TaNi$_{2}$B$_{2}$ (space group I4/mmm); DFT (PBEsol); lowest optical phonon at the zone centre (negative if imaginary): 160.2 cm⁻¹; resistivity from phonons at 300 K (in the basal plane): 17.80 μΩ cm; resistivity from phonons at 300 K (along c): 7.152 μΩ cm; electron-phonon coupling constant λ: 0.287; electrons' mean free path at 300 K: 8.651 nm
Ga7P4Sb3 (space group R3m); PET-OMat-S (machine-learned potential); lowest optical phonon at the zone centre (negative if imaginary): 29.35 cm⁻¹
AlInGaBAs$_{4}$ (space group Pm), under an applied pressure of 6 GPa; vdW-DF2; lowest optical phonon at the zone centre (negative if imaginary): 46.04 cm⁻¹
ordered Cd$_{0.625}$Hg$_{0.375}$S (space group P3m1); PET-MAD-S 1.6+D3(BJ) (machine-learned potential); lowest optical phonon at the zone centre (negative if imaginary): 13.89 cm⁻¹
Ag2CdSiSe4 (space group I-42m), +0.5% uniaxial strain along [001]; r2SCAN meta-GGA; lowest optical phonon at the zone centre (negative if imaginary): 27.75 cm⁻¹
ordered Ta$_{0.25}$Nb$_{0.75}$C (space group Pm$\bar{3}$m); DFT-LDA; lowest optical phonon at the zone centre (negative if imaginary): 174.3 cm⁻¹
9R-ZnS (space group R3m); DFT (PBEsol); lowest optical phonon at the zone centre (negative if imaginary): 63.78 cm⁻¹; mean electronic relative permittivity: 6.046; long-wavelength refractive index (mean over directions): 2.459; birefringence (extraordinary less ordinary index): 0.017; vs experiment: ZnS (phase not stated): refractive index = 2.36 (at 600 nm); ZnS (wurtzite, P63mc): size of the birefringence = 0.02; ZnS (zincblende, F-43m): electronic permittivity = 5.105 (polycrystal, CVD multispectral grade, high-frequency limit)
Ba$_{2}$SrPbPt$_{2}$O$_{6}$ (space group Cm), -1.6% equibiaxial strain in (010); SevenNet-l3i5 (machine-learned potential); lowest optical phonon at the zone centre (negative if imaginary): -29.20 cm⁻¹